Simulation summary

| Formula | Symmetry | System | measured | Method | Remark | Result |
|---|---|---|---|---|---|---|
| IBr3 | P-1 | at 2 GPa | - | PET-OMAD-S+D3(BJ) (machine-learned potential) | - | lowest optical phonon at the zone centre (negative if imaginary) 46.56 cm⁻¹ |
| MgZr6Al | P4/mmm, #123 | - | - | BEEF-vdW | - | density of states within about 0.2 eV of the Fermi level 0.881 states/eV per atom |
| ordered PbS0.25Se0.5Te0.25 | P4/mmm, #123 | - | - | HLE17 | - | mean electron mass 0.20 m_e |
| Cu2ZnGeTe4 | I-42m | +1.5% uniaxial strain along [100], other dimensions held | - | r²SCAN | - | mean distance to the nearest neighbour 2.593 Å; shortest distance from Cu to its first shell of neighbours 2.567 Å; longest distance from Cu to its first shell of neighbours 2.567 Å |
| SrMg2Sn2 | I4/mmm, #139 | - | - | r²SCAN | - | lowest optical phonon at the zone centre (negative if imaginary) 48.62 cm⁻¹ |
| ordered In0.2Al0.8P | R3m, #160 | - | - | PET-OMAD-S (machine-learned potential) | - | volume 21.4 Å³/atom |
| KCu4P3 | R-3m | - | - | PET-OMat-S (machine-learned potential) | - | energy of formation -0.12 eV/atom |
| ZrCoNi4 | F-43m, #216 | external pressure of 2.5 GPa | - | LDA (VWN) | - | net moment 0.37 μB/atom |
| SrTaP2O8 | C2/m, #12 | - | - | r²SCAN+D3(BJ)-ATM | - | volume 13.4 Å³/atom |
| RuIr3 | Fmmm, #69 | - | - | HISS | - | volume 13.6 Å³/atom |
| ordered CaAl3.5Ga0.5O7 | P1, #1 | - | - | LDA | doubtful | hole mass (harmonic mean over directions) 1.640 m_e |
| GaAl4Sb3As2 | R3m | - | - | LDA | - | volume 26.2 Å³/atom |
| ScHf3Ti2 | P-62m | - | - | GGA-PBEsol | - | resistivity times mean free path, ρλ (in the basal plane) 17.18 10⁻¹⁶ Ω m²; resistivity times mean free path, ρλ (along c) 27.81 10⁻¹⁶ Ω m²; Poisson's ratio (Hill average) 0.275; longitudinal speed of sound in a polycrystal 4.345 km/s; transverse speed of sound in a polycrystal 2.421 km/s; elastic Debye temperature 294.8 K |
| HfNbAs | P4/nmm, #129 | - | - | HSE | - | density of states within about 0.2 eV of the Fermi level 0.438 states/eV per atom |
| TaNbIn | I4mm, #107 | - | - | r²SCAN+SOC | - | energy of formation 0.00 eV/atom |
| D03 Cu3Al | - | uniaxial [111] strain of +1.5% | - | BLYP | without LO-TO splitting | top optical phonon 262 cm-1 |
| Pd10ZnIn | C2/m, #12 | - | - | GGA-PBEsol | - | lowest optical phonon at the zone centre (negative if imaginary) 94.13 cm⁻¹ |
| Hf4GaGeC2 | P-6m2, #187 | - | - | GGA-PBEsol | - | lowest optical phonon at the zone centre (negative if imaginary) 55.99 cm⁻¹; resistivity from phonons at 300 K (in the basal plane) 17.77 μΩ cm; resistivity from phonons at 300 K (along c) 30.48 μΩ cm; electron-phonon coupling constant λ 0.321; electrons' mean free path at 300 K 9.116 nm |
| W2Ga | Fmmm, #69 | - | - | HSE | - | volume 15.4 Å³/atom |
| HfTaTi2N2 | Pm | - | - | WC | doubtful: it includes the strain energy of another functional's geometry | energy of formation -1.28 eV/atom |
| La3FeBi | R3m, #160 | +2% biaxial strain in (0001), no Poisson relaxation | - | r²SCAN | - | density of states within about 0.2 eV of the Fermi level 0.812 states/eV per atom; energy relative to the unstrained cell 8.740 meV/atom; mean in-plane stress, positive in tension 2.308 GPa |
| ordered Cs0.5Rb0.5K2TeH | I4/mmm, #139 | uniaxial [110] strain of -4.5% | - | r²SCAN | - | mean electronic relative permittivity 3.656; long-wavelength refractive index (mean over directions) 1.912 |
| Ti3Si | Pm-3m | - | - | HSEsol | doubtful: the average over energy may be far from the value at the Fermi level itself, and can even change the other way | density of states within about 0.2 eV of the Fermi level 0.782 states/eV per atom |
| Na2CdBr4 | Cmmm, #65 | - | - | PBEsol+D3(BJ) | - | energy of formation -1.49 eV/atom |
| ordered ZrNb0.5Ta0.5N2 | Pmm2, #25 | - | - | GGA-PBEsol | - | bulk modulus 303 GPa |
| Fe3Ni3Sb2As | P-6, #174 | - | - | LDA | not the ground state | net moment 0.87 μB/atom |
| ZrSi2C3 | Imm2, #44 | uniaxial [010] strain of +1.5% | - | sX-LDA | - | calculated band gap 0.70 eV |
| GaBiTeSe | Cm, #8 | - | - | LDA | - | volume 26.9 Å³/atom |
| zinc blende MgSe | F-43m, #216 | - | band gap 4.0 eV (zincblende) | TPSSh | - | calculated band gap 3.54 eV |
| CoPt2NiSi2 | R3m, #160 | +1.5% biaxial strain in (0001), no Poisson relaxation | - | GGA-PBEsol | - | lowest optical phonon at the zone centre (negative if imaginary) 99.50 cm⁻¹ |
| ordered In0.2Al0.8P0.6As0.4 | Imm2, #44 | biaxial ε∥ = -3.6%, (001) plane | - | GGA-PBEsol | - | lowest optical phonon at the zone centre (negative if imaginary) 56.38 cm⁻¹ |
| Rb2GaH5 | I4mm, #107 | keeping the Rb2AuH5 lattice | - | r²SCAN | - | lowest optical phonon at the zone centre (negative if imaginary) -490.1 cm⁻¹; mean electronic relative permittivity 2.714; long-wavelength refractive index (mean over directions) 1.647 |